O interstitial in amorphous In-Ga-Zn-O (In:Ga:Zn = 1:2:1), at a site where it rests at charge 0 as a peroxide ion, with O bonded to In at 2.14 Å, In at 2.20 Å, and O bonded to Zn at 2.01 Å, Zn at 2.21 Å, In at 2.25 Å by DFT-r2SCAN (remark: a learned potential made the glass; not checked against measurements, and a related check on crystals missed; a single hole may be bound too weakly; one site in one model) → effective correlation energy U -0.61 eV
isolated neutral B–F atom pair, head-on approach along the lowest potential curve found, at the stated c.m. energy by scalar-relativistic ωB97M-V (remark: not checked against measurements) → distance of closest approach (at 1 eV) 0.895 Å, distance of closest approach (at 3 eV) 0.870 Å, distance of closest approach (at 10 eV) 0.808 Å, distance of closest approach (at 30 eV) 0.705 Å, distance of closest approach (at 100 eV) 0.548 Å, distance of closest approach (at 300 eV) 0.3759 Å